Calculated properties

1. MgIn7La4Pt2Li2 (space group P1): DFT-HSE06 density of states within about 0.4 eV of the Fermi level 0.516 states/eV per atom
2. Ba2PtGa (space group R3m): DFT-r2SCAN density of states within about 0.4 eV of the Fermi level 0.870 states/eV per atom
3. Pt6Pd2B (space group Fm-3m): vdW-DF2 density of states within about 0.4 eV of the Fermi level 1.254 states/eV per atom
4. Y3Cu2Ga7 (space group C2/m), point defect Zn_{Ga} (7-fold site), 1 in 21: DFT-PBEsol density of states within about 0.4 eV of the Fermi level 0.353 states/eV per atom
5. Zr6CuGa2 (space group P31m), point defect Cd_{Ga}, 1 in 12: DFT-HSE06 (remark: doubtful: the cells may differ in a second way, such as a distortion that only some of them made, so their differences needn't come from the stated change) density of states within about 0.4 eV of the Fermi level 0.789 states/eV per atom
6. V3W5 (space group Im-3m), point defect Sn_{V}, 1 in 12: r²SCAN+SOC density of states within about 0.4 eV of the Fermi level 0.641 states/eV per atom
7. Pd2Te2SeS (space group P2_1), neutral point defect S_{Te} (site 1 of 2), 24-atom cell: rVV10 (remark: doubtful: it relaxed to a cell whose proportions differ from the given one's by over 8%) density of states within about 0.4 eV of the Fermi level 0.315 states/eV per atom
8. Y3IrRhPtZn3 (space group P3): optB88-vdW density of states within about 0.4 eV of the Fermi level 0.555 states/eV per atom
9. Y8C3Se4O (space group R-3m), neutral point defect Vac_{Se} (site 2 of 2), 32-atom cell: DFT-HSE06 density of states within about 0.4 eV of the Fermi level 0.260 states/eV per atom
10. VPd3 (space group Pm-3m): DFT-r2SCAN density of states within about 0.4 eV of the Fermi level 0.903 states/eV per atom, spin polarisation near the Fermi level 54.09 %, largest spin moment on one atom 1.852 μB
11. CsCl-type TiRu, point defect Sn_{Ti}, 1 in 16: DFT-PBEsol density of states within about 0.4 eV of the Fermi level 0.269 states/eV per atom
12. Ti2VMo2 (space group R-3m), point defect Hf_{Ti}, 1 in 14: optPBE-vdW density of states within about 0.4 eV of the Fermi level 1.240 states/eV per atom
13. MnPd3 (space group P63/mmc), neutral O interstitial, 24-atom cell: DFT-r2SCAN density of states within about 0.4 eV of the Fermi level 0.725 states/eV per atom, spin polarisation near the Fermi level -10.86 %, net spin moment of the cell 29.43 μB, largest spin moment on one atom 4.258 μB
14. Ti4Co7Ge6 (space group Im-3m), point defect Ni_{Ti}, 12.5% Ni: r²SCAN-L density of states within about 0.4 eV of the Fermi level 0.656 states/eV per atom
15. TaIrSi (space group P2_1/m), point defect Ga_{Si} (next to 5 Ir and 4 Ta), 1 in 12: DFT-HSE06 density of states within about 0.4 eV of the Fermi level 0.277 states/eV per atom
16. Ag11CuSn3Sb (space group Pmm2), neutral Sn vacancy (next to 12 Ag), 32-atom cell: DFT-HSE06 density of states within about 0.4 eV of the Fermi level 0.248 states/eV per atom